At the RPBE on rescaled rev-vdW-DF2 geometries level, Ir_Al in γ-TiAl(110) (Al termination, depth 5.5 Å) (Miller indices refer to the four-atom cell) (remark: the same calculation in rev-vdW-DF2 missed its lab check on pure metals) shows a substitutional energy of Ir at the Al site (μ_Ir and μ_Al from the pure solids) of -0.98 eV.